Crystal  Symmetry  Theory  Result
In1 Ni4 Sn3 Sr2  P-4m2  r2SCAN  electric field gradient V_zz at Sr 1.16 ×10²¹ V/m²; Sr-site field-gradient asymmetry parameter 0.23; Sr quadrupolar coupling constant C_Q (absolute value) 8.59 MHz; highest Sr NQR frequency 1.43 MHz; electric field gradient V_zz at In -2.90 ×10²¹ V/m²; In-site field-gradient asymmetry parameter 0.00
Co1 K1 Se3 Ta1  P2_1/m  r2SCAN  electric field gradient V_zz at K -1.71 ×10²¹ V/m²; K-site field-gradient asymmetry parameter 0.08; K quadrupolar coupling constant C_Q (absolute value) 2.50 MHz; highest K NQR frequency 1.25 MHz; electric field gradient V_zz at Co 5.60 ×10²¹ V/m²; Co-site field-gradient asymmetry parameter 0.76